Calculated properties

| Crystal | Symmetry | Theory | Result |
|---|---|---|---|
| monoclinic Hf₂Te₁₁ | C2/m, No. 12 | r²SCAN+D4 | net magnetization 0.00 μ_B/atom |
| hexagonal RbScTe₂ | P6₃/mmc, No. 194 | r²SCAN+rVV10 | calculated electronic band gap 1.14 eV |
| NdThB2CN3 | R32 | r²SCAN | shear elastic modulus 70 GPa; E-modulus 183 GPa |
| SrB2Se4 | Cccm | r²SCAN | mass density 4.42 g cm⁻³; formation energy with respect to competing phases 9 meV atom⁻¹; crystal binding energy relative to isolated atoms 4.29 eV per atom |